Relaxed structures from a DFT study of a Si vacancy near the interface of Al2O3 on 4H-SiC(0001)

They can include metastable forms and reference structures, such as a clean host or a free molecule. Learned potentials proposed many of the starting structures, and made any amorphous part.

A periodic cell (Al100C150H8O162Si149, charge -3, net moment 1 μB), relaxed in HSE06:
569
Lattice="10.6706 11.0892 0 -11.5242 11.0892 0 0.2194 0.2714 24.2736" pbc="T T T"
C -3.359 11.878 0.13
C 7.741 11.874 0.128
C -0.772 3.068 0.216
C -3.781 3.745 0.212
C -4.618 6.652 0.229
C 0.433 8.204 0.199
C -5.52 9.62 0.198
C 5.579 9.62 0.185
C -1.207 14.166 0.232
C -4.225 14.825 0.224
C -7.251 15.514 0.187
C 3.852 15.525 0.18
C -5.046 17.738 0.232
C -0.014 19.292 0.221
C 0.037 0.089 0.334
C -7.667 7.512 0.279
C 3.424 7.514 0.29
C -2.424 8.908 0.258
C -8.527 10.466 0.271
C 2.587 10.479 0.272
C -0.376 11.176 0.293
C -6.361 12.595 0.331
C 4.744 12.604 0.32
C -2.878 19.981 0.305
C 2.207 2.321 0.383
C 1.285 5.223 0.351
C -1.642 5.975 0.422
C 1.783 13.424 0.369
C 0.856 16.322 0.369
C -2.075 17.06 0.437
Si -2.492 2.512 0.79
Si -6.361 6.188 0.777
Si 4.73 6.182 0.773
Si -4.209 8.397 0.802
Si 6.875 8.39 0.821
Si -5.048 11.346 0.818
Si 6.051 11.347 0.81
Si -2.929 13.602 0.799
Si 5.181 14.358 0.843
Si 0.452 1.834 0.908
Si -3.368 5.447 0.906
Si 1.695 7.006 0.86
Si -7.187 9.206 0.914
Si 3.914 9.207 0.909
Si -10.238 9.891 0.899
Si 0.871 9.894 0.879
Si -2.105 10.676 0.859
Si 8.983 10.668 0.881
Si 0.027 12.925 0.886
Si -5.928 14.348 0.86
Si -3.804 16.529 0.91
Si 1.267 18.105 0.865
Si 2.626 4.044 1.004
Si -0.397 4.732 1.037
Si -1.188 7.695 0.983
Si -8.045 12.147 0.993
Si 3.059 12.16 0.985
Si 2.204 15.142 1
Si -1.625 18.781 1.014
Si -0.825 15.825 1.059
C -2.5 2.519 2.722
C -6.365 6.226 2.712
C 4.73 6.222 2.708
C -4.197 8.438 2.721
C 6.893 8.434 2.731
C -5.062 11.383 2.736
C 6.037 11.384 2.727
C -2.931 13.608 2.729
C 5.174 14.36 2.747
C 0.487 1.804 2.796
C 2.611 4.021 2.85
C -3.368 5.472 2.79
C 1.743 6.963 2.767
C -1.221 7.704 2.838
C -7.215 9.206 2.787
C 3.886 9.206 2.78
C -10.19 9.923 2.789
C 0.912 9.923 2.769
C -2.081 10.666 2.756
C 9.013 10.664 2.773
C -8.058 12.14 2.837
C 3.042 12.149 2.826
C 0.061 12.893 2.777
C -5.929 14.353 2.761
C 2.187 15.116 2.845
C -3.799 16.558 2.793
C 1.321 18.059 2.773
C -0.383 4.739 2.873
C -0.81 15.83 2.886
C -1.648 18.792 2.861
Si -1.234 1.302 3.402
Si -2.103 4.235 3.429
Si -5.082 4.998 3.39
Si 3.04 5.757 3.413
Si -2.942 7.206 3.412
Si 5.176 7.946 3.365
Si -5.918 7.951 3.371
Si -8.915 8.692 3.425
Si 2.182 8.689 3.406
Si -0.801 9.439 3.413
Si -3.787 10.162 3.388
Si 7.308 10.16 3.388
Si -6.758 10.909 3.432
Si 4.34 10.911 3.414
Si -9.773 11.644 3.434
Si 1.326 11.646 3.414
Si -1.659 12.391 3.394
Si -4.638 13.112 3.377
Si 6.462 13.117 3.363
Si -7.619 13.873 3.444
Si 3.483 13.881 3.432
Si -2.533 15.323 3.433
Si -5.513 16.082 3.394
Si 2.616 16.851 3.418
Si -3.371 18.29 3.418
Si -1.229 20.528 3.434
Si 0.904 3.513 3.466
Si 0.054 6.476 3.455
Si 0.481 14.6 3.46
Si -0.368 17.567 3.466
C -1.232 1.306 5.295
C 0.907 3.515 5.335
C -2.094 4.25 5.312
C -5.079 5.002 5.283
C 3.04 5.748 5.3
C 0.053 6.476 5.328
C -2.946 7.219 5.301
C -5.927 7.957 5.28
C 5.173 7.952 5.267
C -8.911 8.692 5.315
C 2.187 8.69 5.295
C -0.798 9.441 5.294
C -3.792 10.166 5.286
C 7.307 10.166 5.28
C -6.773 10.91 5.316
C 4.326 10.912 5.295
C -9.766 11.647 5.319
C 1.332 11.648 5.297
C -1.655 12.393 5.287
C -4.645 13.117 5.282
C 6.453 13.124 5.268
C -7.626 13.868 5.324
C 3.474 13.872 5.31
C 0.484 14.602 5.329
C -2.52 15.339 5.31
C -5.508 16.088 5.287
C 2.615 16.837 5.306
C -0.37 17.565 5.334
C -3.368 18.303 5.303
C -1.224 20.534 5.317
Si 0.476 1.789 5.941
Si 2.617 4.019 5.939
Si -0.381 4.748 5.944
Si -3.372 5.494 5.924
Si -6.349 6.237 5.929
Si 4.747 6.235 5.922
Si 1.761 6.97 5.939
Si -1.235 7.716 5.927
Si 6.876 8.446 5.918
Si -4.228 8.451 5.937
Si 3.897 9.184 5.917
Si 0.908 9.922 5.924
Si -2.084 10.666 5.915
Si 9.011 10.671 5.925
Si -5.068 11.394 5.945
Si 6.032 11.4 5.912
Si 3.042 12.143 5.92
Si 0.052 12.876 5.931
Si -2.945 13.618 5.924
Si 8.15 13.618 5.926
Si -5.913 14.361 5.929
Si 5.184 14.366 5.916
Si 2.192 15.108 5.936
Si -0.806 15.837 5.941
Si -3.798 16.578 5.926
Si -1.657 18.804 5.936
Si -7.204 9.188 5.955
Si -10.184 9.923 5.957
Si -8.055 12.139 5.951
Si 1.334 18.059 5.952
C 0.478 1.79 7.811
C 2.616 4.025 7.81
C -0.382 4.751 7.818
C -3.364 5.502 7.8
C 4.749 6.242 7.8
C 1.759 6.968 7.815
C -1.235 7.722 7.798
C -4.237 8.455 7.822
C 6.874 8.452 7.797
C -7.218 9.192 7.846
C 3.893 9.19 7.804
C 0.915 9.918 7.801
C -2.081 10.666 7.785
C 9.008 10.676 7.802
C -5.074 11.391 7.833
C 6.022 11.401 7.791
C -8.058 12.147 7.829
C 3.042 12.146 7.796
C 0.059 12.876 7.805
C -2.944 13.626 7.794
C 8.143 13.623 7.807
C -5.907 14.373 7.808
C 5.186 14.371 7.797
C 2.192 15.102 7.812
C -0.804 15.839 7.81
C -3.787 16.589 7.798
C 4.323 17.324 7.807
C 1.329 18.048 7.822
C -1.654 18.81 7.807
C 0.49 21.009 7.838
Si -0.814 3.016 8.431
Si 4.329 4.515 8.436
Si -1.66 6.003 8.443
Si 3.465 7.467 8.446
Si 0.472 8.196 8.442
Si -2.526 8.95 8.441
Si 8.58 8.948 8.437
Si 5.6 9.678 8.45
Si 2.615 10.427 8.441
Si -0.37 11.145 8.427
Si -3.358 11.899 8.44
Si 7.716 11.895 8.438
Si 4.753 12.644 8.417
Si 1.768 13.377 8.438
Si -1.235 14.108 8.424
Si 3.901 15.599 8.437
Si -2.082 17.087 8.44
Si -5.064 17.814 8.444
Si -0.798 22.237 8.444
Si 2.189 2.301 8.45
Si 1.328 5.245 8.454
Si -4.641 6.725 8.464
Si -5.523 9.668 8.538
Si -8.484 10.438 8.524
Si -6.343 12.646 8.455
Si -4.201 14.877 8.459
Si 6.885 14.883 8.451
Si 0.903 16.324 8.458
Si 3.03 18.546 8.465
Si 0.056 19.279 8.472
C 2.168 2.339 10.322
C -0.838 3.008 10.303
C 4.322 4.539 10.31
C 1.315 5.247 10.347
C -1.646 6.023 10.31
C -4.635 6.704 10.342
C 3.451 7.475 10.336
C 0.477 8.192 10.327
C -2.533 8.959 10.312
C 8.574 8.96 10.306
C 5.59 9.676 10.347
C 2.62 10.442 10.339
C -0.344 11.131 10.303
C -3.289 11.922 10.275
C 7.69 11.893 10.329
C 4.753 12.655 10.284
C -6.424 12.761 10.31
C 1.78 13.377 10.339
C -1.225 14.108 10.286
C 3.901 15.583 10.325
C 0.898 16.291 10.349
C -2.065 17.104 10.301
C -5.06 17.818 10.315
C 3.003 18.509 10.324
C -0.803 22.229 10.315
C -5.575 9.599 10.436
C -8.497 10.474 10.442
C -4.18 14.904 10.364
C 6.892 14.905 10.356
C 0.065 19.26 10.362
Si 0.475 1.79 10.89
Si 2.62 4.053 10.945
Si -0.413 4.745 10.931
Si 4.762 6.253 10.929
Si -1.247 7.749 10.949
Si 3.884 9.189 10.941
Si 0.918 9.904 10.937
Si -2.081 10.684 10.887
Si 9.001 10.679 10.904
Si 3.067 12.169 10.946
Si 0.052 12.872 10.881
Si -2.925 13.609 10.897
Si 8.123 13.617 10.89
Si -5.894 14.424 10.938
Si 5.196 14.371 10.912
Si 2.199 15.098 10.938
Si -0.832 15.827 10.934
Si 4.32 17.325 10.935
Si -1.667 18.822 10.945
Si -3.316 5.559 11.033
Si 1.744 6.956 10.956
Si -4.246 8.432 11.008
Si 6.876 8.44 10.982
Al -5.041 11.399 11.042
Si 5.98 11.401 10.967
Si -3.742 16.652 11.018
Si 1.33 17.989 10.994
Si 0.468 20.991 10.995
Si -7.291 9.128 11.075
Si -8.061 12.253 11.064
H 0.498 1.746 12.363
H 4.744 6.251 12.414
H 0.075 12.834 12.356
H 4.298 17.277 12.423
O -0.535 4.652 12.51
O -2.004 10.745 12.526
O 9.064 10.76 12.531
O 7.99 13.591 12.548
O -0.959 15.753 12.514
O 2.767 4.187 12.598
O 1.814 6.942 12.614
O -1.336 7.916 12.604
O -4.158 8.287 12.601
O 6.89 8.322 12.579
O -7.622 8.894 12.621
O 3.768 9.287 12.589
O 0.906 9.714 12.578
O 5.757 11.457 12.596
O -5.12 12.014 12.634
O 3.213 12.256 12.621
O -8.036 12.67 12.618
O -2.928 13.579 12.558
O 5.192 14.29 12.582
O -5.884 14.507 12.58
O 2.357 15.083 12.615
O -3.571 16.858 12.631
O 1.365 17.829 12.644
O -1.814 18.975 12.584
O 0.34 20.774 12.623
O -3.095 5.715 12.66
Al 4.253 10.85 13.467
Al 3.609 14.006 13.542
Al -7.417 14.104 13.519
Al -3.433 18.517 13.521
Al -1.751 4.059 13.636
Al -2.964 7.436 13.556
Al 2.022 8.517 13.658
Al -0.938 9.47 13.665
Al -4.668 13.416 13.724
Al 6.488 13.45 13.742
Al -2.122 15.11 13.662
Al 1.643 19.574 13.684
Al -1.32 20.456 13.675
Al 9.164 12.077 13.78
Al -1.962 12.152 13.752
Al 2.535 5.454 13.926
Al 2.092 16.51 13.914
O -0.775 2.579 14.117
O -1.134 13.685 14.18
O -0.616 11.127 14.406
O 10.467 11.048 14.451
O -3.748 14.838 14.541
O -3.365 3.768 14.6
O -2.369 8.908 14.618
O 2.741 10.139 14.59
O 7.54 12.109 14.591
O 4.722 13.029 14.618
O -2.84 19.978 14.587
O 3.91 4.487 14.702
O 2.872 7.125 14.713
O -3.519 12.107 14.659
O -6.288 13.319 14.714
O 3.5 15.459 14.72
O -0.042 19.631 14.733
O 0.494 8.841 14.762
O -8.596 9.993 14.769
O 2.412 18.108 14.767
Al 1.083 11.001 14.883
Al -10.017 11.062 14.941
O 1.629 12.709 14.93
O 1.241 4.555 14.955
O -1.331 5.19 15.024
O 0.856 15.592 14.985
Al 0.656 2.817 15.101
O 5.159 10.472 15.128
O -9.603 12.747 15.075
Al 0.323 13.844 15.101
O -1.742 16.29 15.051
O -3.444 6.838 15.241
O -3.895 17.885 15.221
O -6.036 10.703 15.588
Al -3.106 5.158 15.701
Al -3.576 16.186 15.666
Al 6.703 11.159 15.767
Al -4.394 11.26 15.889
Al 0.122 5.487 15.979
Al -0.274 16.553 15.969
Al 3.833 9.601 16.052
Al -7.415 9.733 16.099
Al -6.717 12.379 16.14
Al -2.934 8.423 16.224
Al 4.328 12.445 16.225
Al -3.366 19.421 16.179
Al -7.062 15.411 16.357
Al 3.996 15.482 16.405
Al 2.841 7.143 16.476
Al 2.423 18.256 16.508
Al -0.05 19.642 16.502
O -0.279 2.416 16.65
O 0.95 6.905 16.573
Al 0.381 8.627 16.583
O 0.595 10.652 16.647
O -0.539 13.424 16.673
O 0.564 17.924 16.699
O 0.001 21.668 16.68
O -6.622 8.027 16.836
O 2.313 8.867 16.83
O -5.279 15.502 16.758
O 5.775 15.492 16.761
O 4.548 8.035 16.855
O -3.662 10.049 16.943
O 7.397 9.967 16.854
O 5.994 12.467 16.884
O -8.852 8.861 17.009
O 3.498 11.103 17.021
O -5.096 12.541 16.983
O -7.464 13.822 17.061
O 3.65 13.845 17.134
O -1.796 19.45 17.108
O 3.263 5.517 17.23
O -1.379 8.465 17.169
O -7.892 11.291 17.161
O -2.168 5.161 17.296
O -2.682 16.03 17.287
O 2.83 16.607 17.284
Al 0.022 0.9 17.496
O 0.365 4.7 17.625
Al -0.155 11.999 17.615
O -0.107 15.758 17.643
O -3.82 7.49 17.71
Al -4.66 14.086 17.706
Al 6.357 14.064 17.683
O -4.2 18.491 17.723
Al -1.092 3.632 17.784
Al -1.479 14.592 17.751
Al 1.962 10.405 17.862
Al -9.371 10.407 17.967
Al -5.498 7.794 18.177
Al 5.683 7.836 18.211
O -2.985 13.686 18.158
O 8.02 13.879 18.157
Al -8.295 12.964 18.347
Al -2.974 17.376 18.344
Al 1.937 5.072 18.386
Al -2.446 6.549 18.352
O 9.268 11.393 18.392
O 1.464 12.141 18.411
Al 1.426 16.27 18.39
O -9.953 12.17 18.462
Al 7.383 10.411 18.647
O -1.387 11.18 18.609
Al 2.868 13.196 18.578
O 0.611 9.08 18.656
Al -4.003 10.297 18.709
O 0.077 20.13 18.775
O -5.588 9.484 18.888
O 5.722 9.528 18.907
Al -1.634 19.794 18.884
Al -1.186 9.122 18.988
O 2.401 3.435 19.092
O -0.863 13.652 19.248
O 1.945 14.637 19.193
O -0.546 2.707 19.296
O 2.824 9.899 19.295
O -1.268 7.28 19.436
Al -2.372 12.513 19.43
Al 8.639 12.71 19.439
O -5.392 14.531 19.372
O 5.693 14.569 19.372
O -1.711 18.085 19.357
O -5.72 6.455 19.501
O 5.366 6.481 19.529
O -8.51 10.05 19.459
O -6.96 12.228 19.493
O 4.18 12.275 19.489
O 1.736 6.367 19.647
O -2.913 9.305 19.639
O 8.351 9.273 19.614
Al 4.412 10.47 19.635
O -4.147 11.868 19.605
O 6.914 11.957 19.609
Al -6.847 10.432 19.69
O 1.269 17.515 19.702
O -2.945 5.544 19.751
Al 1.805 8.403 19.837
O -3.457 16.498 19.789
Al -4.599 5.126 19.931
Al 1.372 19.47 19.862
Al 1.047 2.739 20.009
Al -5.125 16.171 19.969
Al 0.599 13.922 20.124
Al -5.64 13.098 20.426
Al 5.513 13.136 20.446
O -7.637 8.157 20.536
O 3.334 8.064 20.687
Al -1.635 6.298 20.913
Al -2.137 17.285 20.93
Al -6.645 6.888 21.032
O -0.89 9.688 20.987
Al 4.438 6.867 21.069
O -10.022 12.425 21.082
O 1.104 12.457 21.062
O 0.769 4.101 21.171
O -1.905 12.232 21.232
O 9.181 12.249 21.209
O 0.246 15.259 21.205
O -1.252 20.781 21.17
Al 1.542 5.759 21.381
Al -2.581 9.178 21.425
Al 8.557 9.178 21.439
O 4.527 10.297 21.42
Al 1.053 16.905 21.433
O 1.377 9.165 21.508
O -6.585 10.317 21.459
Al -0.358 11.343 21.507
O 3.453 5.437 21.607
Al 10.713 11.379 21.558
O -7.1 13.62 21.63
O 4.003 13.647 21.62
O 3 16.58 21.614
O 0.996 19.952 21.585
O -0.019 6.845 21.704
O -2.779 7.385 21.741
O -0.572 17.879 21.737
O -3.256 18.461 21.664
O -4.615 5.149 21.777
O -5.339 7.864 21.841
O -4.344 13.408 21.8
O 6.795 13.444 21.803
O -5.108 16.225 21.81
O 5.724 7.863 21.874
O -1.799 4.679 21.998
Al -8.054 9.313 22.038
Al 3.041 9.332 22.04
O -3.833 10.337 22.002
O 7.282 10.341 21.959
O -2.302 15.738 22.028
Al -8.539 12.521 22.119
Al 2.574 12.537 22.135
Al -3.285 12.018 22.382
Al 7.826 12.024 22.381
Al -3.402 3.967 22.516
Al 0.011 8.535 22.503
Al -5.355 9.573 22.506
Al 5.759 9.583 22.488
Al -3.901 15.016 22.528
Al -0.47 19.592 22.534
Al -4.193 6.779 22.573
Al -7.576 15.125 22.628
Al 3.521 15.163 22.617
Al -4.635 17.866 22.574
Al -0.199 4.153 22.697
Al -0.693 15.302 22.746
O -8.371 10.941 23.041
O 2.794 10.973 23.049
O -7.49 8.08 23.143
O -1.732 9.152 23.139
O 2.617 2.791 23.205
O 1.243 5.24 23.21
O 3.536 8.079 23.163
O -0.019 11.449 23.157
O -11.168 11.497 23.203
O 2.188 13.913 23.19
O 0.794 16.359 23.23
O -2.228 20.15 23.193
H -6.166 12.862 23.511
H 4.939 12.871 23.501
H -1.369 6.28 23.608
H -1.797 17.389 23.623
